Calculated properties

crystal; space group; theory; remark; result
perovskite O3ScY; -; r2SCAN; without LO-TO splitting; highest-frequency Γ mode without LO–TO splitting 666 1/cm
trigonal BaCdHSb; P3m1; r2SCAN; -; "D_calc 5.93 g/cm3; cohesion energy 2.76 eV atom⁻¹"
orthorhombic GaLiSTe; Pna21; r2SCAN; -; magnetization M 0.00 Bohr magnetons per atom
Li8B18O; P-3m1; r2SCAN; -; calculated smallest direct band-gap energy E_g,dir 1.22 eV